First-principles data

Q: What does ωB97X-D3(BJ) give for gaseous Sn(CH3)3(OH)?
A: The net dipole moment is 2.21 D.

Task: estimate the ωB97X-D3(BJ) result for gaseous In((CH3)3CNH)F2.
Answer: net dipole moment 4.59 D

Q: What does ωB97X-D3(BJ) give for gaseous Pt(CH3)2(cod)Cl2 (cod: 1,5-cyclooctadiene) (remark: a species has a lower, rearranged form; a species has a lower isomer)?
A: The net dipole moment is 8.25 D.

Task: estimate the rev-vdW-DF2 result for gaseous Dy(hfac)3(C4H6N2)2 (C4H6N2 has SMILES Cn1ccnc1) (from the C2/c structure with 2 formula units per primitive unit cell, ordered representation of a disordered crystal).
Answer: permanent electric dipole moment (μ) 3.23 D, smallest harmonic vibrational wavenumber ν̃_min 11 cm^-1, mean bond length ⟨d(Dy–O)⟩ 2.340 angstrom and mean bond length ⟨d(Dy–N)⟩ 2.481 angstrom

Task: estimate the ωB97X-D3(BJ) result for gaseous MoH(OSi(CH3)(OSiH3)2)(MeCp)(CO)(NO).
Answer: net dipole moment 4.38 D

Q: What does rev-vdW-DF2 give for gaseous GaC11H29OSi2, the monomer of Ga2(CH2SiMe3)4(OiPr)2 (CH2SiMe3 has SMILES C[Si](C)(C)[CH2-]) (from the crystal structure (P$\bar{1}$, Z = 2, primitive cell), In-analogue packing assumed (hypothetical))?
A: The permanent electric dipole moment (μ) is 1.70 D.

Task: estimate the ωB97X-D3(BJ) result for gaseous MoH(C2H5)(EtCp)2.
Answer: net dipole moment 1.43 D

Task: estimate the ωB97M-V without VV10//ωB97X-D3(BJ) result for gaseous MnCp(CO)2(NH3) (name: amminedicarbonyl(cyclopentadienyl)manganese).
Answer: net dipole moment 4.75 D

Q: What does ωB97X-D3(BJ) give for gaseous Mo(NH2)2Cp2?
A: The net dipole moment is 2.50 D.

Task: estimate the ωB97M-V without VV10//ωB97X-D3(BJ) result for gaseous Mn(iPr-amd)2 (name: bis(N,N'-diisopropylacetamidinato)manganese).
Answer: net dipole moment 0.09 D

Task: estimate the rev-vdW-DF2 result for gaseous C4H14B2Cl6N2Si2 (SMILES C[Si](C)(Cl)[NH+]1[B-](Cl)(Cl)[NH+]([Si](C)(C)Cl)[B-]1(Cl)Cl) (from the crystal with space group Pbca, 4 formula units per primitive cell).
Answer: permanent electric dipole moment (μ) 0.00 D, smallest harmonic vibrational wavenumber ν̃_min 13 cm^-1, mean bond length ⟨d(B–Cl)⟩ 1.833 angstrom, mean bond length ⟨d(Si–Cl)⟩ 2.073 angstrom, mean bond length ⟨d(B–N)⟩ 1.603 angstrom and mean bond length ⟨d(Si–C)⟩ 1.856 angstrom